First-principles data

ZrTa5C6 [C2/m, monoclinic], (1 0 0) facet, d_slab = 4.8 Å
functional: r²SCAN
vacuum work function: 4.13 eV